DFT results

compound  symmetry  theory  mean refractive index change per unit pressure [10⁻³ per GPa]  largest stress-optical coefficient [per TPa]  maximum acousto-optic figure of merit M2 for longitudinal waves [10⁻¹⁵ s³/kg]
KCN  R-3m  r2SCAN  21.21  32.84  8.60